Calculated properties

Task: estimate the PBEsol with the coupling to phonons result for Y4MgAg3 (Im-3m).
Answer: linear specific heat coefficient 23.22 mJ/(mol K²)

Q: What does PBEsol give for ThPa3Co4Sn4 (I-42m)?
A: The enthalpy of formation is -0.44 eV/atom.

Q: What does HSE06 give for SrRa₂F₆ (No. 71)?
A: The calculated energy band gap is 7.97 eV.

Q: What does PBEsol give for Nb₂SnCCl₂ (No. 164)?
A: The enthalpy of formation is -0.90 eV/atom.